Task: estimate the r2SCAN+U result for the (100) surface of chromic arsenate (Imma) (terminated by 2 O (out of 3 O) over 2 O, Cr$_{2}$As$_{2}$, 2 O, 3 O and CrAsO$_{2}$, from the bulk band edges).
Answer: electron affinity 4.57 eV

Task: estimate the r2SCAN+U result for the (11$\bar{1}$) surface of NiSb$_{2}$F$_{8}$ (C2/c) (terminated by a half-occupied layer of F over Sb, from the bulk band edges).
Answer: electron affinity 3.93 eV

Task: estimate the r²SCAN result for the (001) surface of β-lithium metatitanate (C2/c) (terminated by a half-occupied layer of Li over 3 O, from the bulk band edges).
Answer: electron affinity 0.72 eV

Task: estimate the HSE result for the (001) surface of dirubidium pentasulfide (P2$_{1}$2$_{1}$2$_{1}$) (terminated by Rb over S, from the bulk band edges).
Answer: electron affinity 1.41 eV

Q: What does r²SCAN give for the (110) surface of Mg2SiO4 (Fd-3m) (ending in half a plane of MgO2 over MgSiO2, from the bulk band edges)?
A: The electron affinity is 0.36 eV.

Q: What does HSE give for the (11$\bar{2}$0) surface of Mg$_{3}$MoO$_{6}$ (R3) (terminated by 2 O over O, from the bulk band edges)?
A: The electron affinity is 4.50 eV.

Q: What does r²SCAN give for the (001) surface of ZnScInS$_{4}$ (Imma) (terminated by a half-occupied layer of Zn over In$_{2}$S$_{4}$, from the bulk band edges)?
A: The electron affinity is 4.91 eV.

Task: estimate the r²SCAN result for the (101) surface of SrPdF4 (I4/mcm) (ending in F over Pd, from the bulk band edges).
Answer: electron affinity 4.86 eV

Task: estimate the HSE result for the (10-10) surface of SrZn2F6 (P-31m) (ending in half a plane of SrF2 over Zn, from the bulk band edges).
Answer: electron affinity 2.15 eV

Task: estimate the HSE result for the (100) surface of AlNb$_{4}$Te$_{4}$Se$_{4}$ (F$\bar{4}$3m) (terminated by Te$_{2}$Se$_{2}$ over Nb, from the bulk band edges).
Answer: electron affinity 4.51 eV

Q: What does r2SCAN+rVV10 give for the (20$\bar{1}$) surface of AgCuIn$_{2}$Te$_{2}$Se$_{2}$ (C2) (terminated by CuInTe$_{2}$ over Se, from the bulk band edges)?
A: The electron affinity is 4.90 eV.

Task: estimate the r²SCAN result for the (112) surface of CuCdF$_{4}$ (I4/mcm) (terminated by F over 2 F, from the bulk band edges).
Answer: electron affinity 5.26 eV

Q: What does HSE give for the (111) surface of NdHO (P4/nmm) (ending in Nd over Nd2H4O4, from the bulk band edges) (remark: 4f levels left out)?
A: The electron affinity is 1.45 eV.

Q: What does HSE give for the (10$\bar{1}$4) surface of SrCaSeS (R3m) (terminated by SrCaSeS over SrCaSeS, from the bulk band edges)?
A: The electron affinity is 1.97 eV.

Q: What does r²SCAN give for the (01$\bar{1}$1) surface of lanthanum oxyselenide (P$\bar{3}$m1) (terminated by O over La, from the bulk band edges)?
A: The electron affinity is 2.16 eV.

Q: What does HSE give for the (001) surface of Ba$_{4}$SrSn$_{5}$O$_{15}$ (P4/mmm) (terminated by SnO$_{2}$ over SrO, from the bulk band edges)?
A: The electron affinity is 3.65 eV.

Q: What does HSE give for the (010) surface of CsSmZnTe$_{3}$ (Cmcm) (terminated by Cs over 2 Te, from the bulk band edges) (remark: 4f levels left out)?
A: The electron affinity is 1.16 eV.

Q: What does HSE give for the (110) surface of silver metatitanate (C2/c) (terminated by Ag over O, from the bulk band edges)?
A: The electron affinity is 4.05 eV.

Task: estimate the HSE result for the (10-10) surface of Ba3MgTa2O9 (P-3m1) (ending in half a plane of BaMgO over 2 O, from the bulk band edges).
Answer: electron affinity 0.77 eV

Task: estimate the HSE result for the (11-20) surface of Cu3NbTe3Se (R3m) (ending in half a plane of Cu2Te2 over CuNbTeSe, from the bulk band edges).
Answer: electron affinity 3.30 eV

Task: estimate the HSE result for the (10$\bar{1}$) surface of Cs$_{2}$KRh(CN)$_{6}$ (P2$_{1}$/c) (terminated by N over CN and CN, from the bulk band edges).
Answer: electron affinity 1.55 eV

Task: estimate the r²SCAN result for the (112) surface of Ba$_{2}$CuWO$_{6}$ (I4/mmm) (terminated by a half-occupied layer of O over O, from the bulk band edges).
Answer: electron affinity 4.58 eV

Q: What does r2SCAN+U give for the (110) surface of MgFeCrO$_{4}$ (Imma) (terminated by a half-occupied layer of Mg over 2 O, from the bulk band edges)?
A: The electron affinity is 3.47 eV.

Task: estimate the r²SCAN result for the (111) surface of half-Heusler HfPdSn (F-43m) (ending in Hf over Pd, from the bulk band edges).
Answer: electron affinity 3.22 eV

Q: What does HSE give for the (100) surface of BaGaAlSe$_{4}$ (P4/nbm) (terminated by 2 Se over BaGaAl, from the bulk band edges)?
A: The electron affinity is 3.65 eV.

Task: estimate the HSE result for the (001) surface of cadmium germanium nitride (I$\bar{4}$2d) (terminated by a half-occupied layer of N over CdGe, from the bulk band edges).
Answer: electron affinity 5.41 eV

Q: What does HSE give for the (100) surface of MgCd3S4 (P-43m) (ending in half a plane of Cd over 2 S, from the bulk band edges)?
A: The electron affinity is 3.73 eV.

Task: estimate the HSE result for the (11$\bar{1}$) surface of Ba$_{3}$MoO$_{6}$ (C2/m) (terminated by O over Ba, from the bulk band edges).
Answer: electron affinity 1.32 eV

Task: estimate the r2SCAN+U result for the (100) surface of NaMnZr$_{2}$F$_{11}$ (C2/m) (terminated by a half-occupied layer of F over F, from the bulk band edges).
Answer: electron affinity 3.40 eV

Task: estimate the r2SCAN+rVV10 result for the (111) surface of Pb$_{3}$SnTe$_{4}$ (P4/mmm) (terminated by PbTe over PbTe and SnTe, from the bulk band edges).
Answer: electron affinity 3.72 eV

Q: What does r2SCAN+rVV10 give for the (112) surface of Sr5Sb3F (I4/mcm) (ending in half a plane of Sr2F2 over Sr, from the bulk band edges)?
A: The electron affinity is 1.55 eV.

Task: estimate the r²SCAN result for the (110) surface of thortveitite-type indium digermanate (C2/m) (terminated by 2 O over In, from the bulk band edges).
Answer: electron affinity 5.23 eV